First-principles data

## Sc2TiLaO6 (R3)
MACE-MPA-0 (machine-learned potential) results
bulk modulus: 134 GPa

## AgTlMnTe2 (F222)
r2SCAN results
formation energy: -0.41 eV per atom

## Ag12CuAu (Cmmm), +1% uniaxial strain along [100]
r2SCAN results
volume: 17.0 Å³ per atom

## Ba2OsP2 (I4/mmm), P = 1 GPa
PBEsol results
volume: 28.4 Å³ per atom

## Ga4NAs3 (Cm), P = 10 GPa
PBEsol results
density of states within about 0.2 eV of the Fermi level: 0.055 states/eV per atom

## Ga4SnSb2Te (Fmm2), +1.6% (001) biaxial strain
PBEsol results
volume: 29.6 Å³ per atom

## Pt4Rh2NiAl7 (C2/m)
PET-OMat-S (machine-learned potential) results
volume: 14.1 Å³ per atom

## rock-salt TaC (Fm-3m)
r2SCAN results
lattice constant a: 4.468 Å
density: 14.37 g/cm³
mean distance to the nearest neighbour: 2.234 Å
shortest distance from Ta to another atom: 2.234 Å
measured: a = 4.454 Å (NaCl type, powder, 300 K, X-ray diffraction), density = 14.4 g/cm³ (face-centred cubic, theoretical density)

## Ga2Al2NAs3 (P-4m2)
PBEsol results
onset of strong absorption (10 per μm): 1.583 eV
reflectance at 589 nm: 31.86 %
refractive index at 589 nm: 3.409
extinction coefficient at 589 nm: 0.757
refractive index at 193 nm: 1.332
extinction coefficient at 193 nm: 2.596

## AgH4WNO4 (I-4)
DD-RSH-CAM results
theoretical band gap: 6.97 eV

## Cd8Ge (I4/mmm)
PBEsol results
bulk modulus: 62 GPa

## Mn2Hg3Se2Te3 (C2/m)
HSE06 results
theoretical band gap: 0.00 eV

## orthorhombic BaSiO3
TM results
theoretical band gap: 4.58 eV

## Co4PtPdNi2 (Cmmm), at 10 GPa
PBEsol results
magnetic moment: 1.12 μB per atom

## Sb2O3 (Pccn), uniaxial [001] strain of -0.75%
PBEsol results
lowest optical phonon at the zone centre (negative if imaginary): 28.88 cm⁻¹
mean electronic relative permittivity: 5.743
long-wavelength refractive index (mean over directions): 2.397
measured: unstrained Sb2O3 (orthorhombic, Pccn): refractive index = 2.35 (at 589 nm)

## Y3Ni2Ag3 (P-62m), +1% (0001) biaxial strain
LDA results
theoretical band gap: 0.00 eV

## BaCaHgP2 (P1), ordered, space group P1, 50% unlike pairs
LDA results
theoretical band gap: 0.42 eV

## HfTaNb2Ni4Si8 (I4mm), opposite spins on successive (110) layers
PBEsol results
magnetic moment: 0.03 μB per atom

## Pd2Te3 (R-3m)
rVV10 results
elastic constant C33: 73.36 GPa
elastic constant C44: 31.80 GPa
Poisson's ratio (Hill average): 0.352
longitudinal speed of sound in a polycrystal: 3.401 km/s
transverse speed of sound in a polycrystal: 1.624 km/s
elastic Debye temperature: 186.5 K

## HfZrTiTe6 (Cm), uniaxial [010] strain of +1%
HSE06+D3(BJ) results
theoretical band gap: 0.00 eV

## W, uniaxial [111] strain of -0.75%
HSE06 results
density of states within about 0.2 eV of the Fermi level: 0.282 states/eV per atom
mean Fermi velocity: 10.29 10⁵ m/s

## RhIn2 (I4/mcm)
MACE-MPA-0 (machine-learned potential) results
elastic constant C44: 39.08 GPa
Poisson's ratio (Hill average): 0.264
longitudinal speed of sound in a polycrystal: 3.760 km/s
transverse speed of sound in a polycrystal: 2.128 km/s
elastic Debye temperature: 256.7 K

## ordered PbS0.5Se0.5 (R3m)
rVV10 results
elastic constant C13: 22.17 GPa
elastic constant C33: 53.04 GPa
elastic constant C44: 14.15 GPa
Poisson's ratio (Hill average): 0.327

## Fe13Ge3 (Pm-3m)
PBEsol results
density of states within about 0.4 eV of the Fermi level: 0.976 states/eV per atom
spin polarisation near the Fermi level: -1.20 %
largest spin moment on one atom: 2.478 μB

## Zr3VIn2C2 (P3m1)
PBEsol+DMFT results
largest lasting moment of a d shell in the paramagnet: 0.382 μB
largest instantaneous moment of a d shell: 1.889 μB
mass enhancement of the quasiparticles: 1.255

## Ca2SnTe3 (P-3m1)
r2SCAN results
lattice constant a: 4.515 Å
lattice constant c: 11.13 Å
density: 4.914 g/cm³
mean distance to the nearest neighbour: 3.196 Å

## Ti3TaCN (Amm2)
MACE-MPA-0 (machine-learned potential) results
volume: 13.0 Å³ per atom

## La2Ni4Sb2CN (C2/m), uniaxial [010] strain of -1.5%
PBEsol results
volume: 16.1 Å³ per atom

## SrCd2YTe4 (Cmmm)
r2SCAN results
density: 5.939 g/cm³
mean distance to the nearest neighbour: 3.120 Å

## Ce2Pt4ZnAl3 (P-4m2)
PET-OMat-S (machine-learned potential) results
remark: without LO-TO splitting
highest zone-center phonon: 364 cm⁻¹

## TaV2C (Cmcm)
MACE-MPA-0 (machine-learned potential) results
lowest optical phonon at the zone centre (negative if imaginary): 88.62 cm⁻¹

## NbIr2 (C2/m)
r2SCAN results
bulk modulus: 288 GPa